compound  symmetry  system  functional  remark  surface energy [J m-2]
Zn(OH)F  Pnma  (010) surface  r2SCAN meta-GGA  -  0.54
wurtzite MgSe  -  (21-30) facet  r2SCAN+rVV10  -  0.61
ScNi3  Pmc21  (010) surface  r2SCAN meta-GGA  -  2.00
rhombohedral GeMn$_{4}$Si$_{3}$  R3  (11-23) facet  r2SCAN meta-GGA  -  1.60
monoclinic CaGe$_{2}$Li$_{4}$N$_{6}$Sr$_{2}$  Cm  (131) facet  r2SCAN meta-GGA  -  0.95
hexagonal SeTeW  P-6m2  (10-15) facet  r2SCAN+rVV10  may be polar  0.82
Ni23Ge6Se4  C222  (010) surface, no spin  r2SCAN meta-GGA  -  0.17
Ti2GeSi3  Pmmn  (112) surface  r2SCAN meta-GGA  -  1.56